formula  method  R(Al-F_LG) in the reactant, LG = leaving group [Å]  total Mayer-Wiberg bond order to the leaving ligand  relaxed force constant of the bond that breaks [N/m]  QTAIM charge of the leaving ligand in the reactant [e]  electronic bond dissociation energy without fragment relaxation [kJ/mol]
gas-phase reaction AlMe2F → AlMe2 + F  PBE0-D3(BJ)  1.659  0.66  427  -0.89  656
gas-phase reaction AlF3 → AlF2 + F  PBE0-D3(BJ)  1.629  0.67  509  -0.86  624